Computed values

Within r²SCAN, Hg2SiSeS3 (P1) is found to have a mean nearest-neighbour (NN) separation for selenium of 2.302 Å.

Within GGA-PBEsol, ordered Cd0.25Hg0.25Zn0.5Se (P-42m) (+4.5% shear strain between [110] and [001]) is found to have an energy relative to the unstrained structure of 4.583 meV atom⁻¹ and a shearing stress of 1.293 GPa.

BiIn2Se (R-3m) was studied in r²SCAN, where its volume per atom equals 28 Å³/atom.

Within PET-OMat-S (machine-learned potential), TiNaKF6 (P312) (+2% biaxial strain in the (10-10) plane) is found to have a volume per atom of 18 Å³/atom.